PBEsol gives N3 Sc1 W1 (Pmc21) a K0 of 187 GPa.

revTPSS gives Ca1 H6 Pd1 (R-3m) a direction-averaged hole mass mh (harmonic mean) of 0.356 m_0.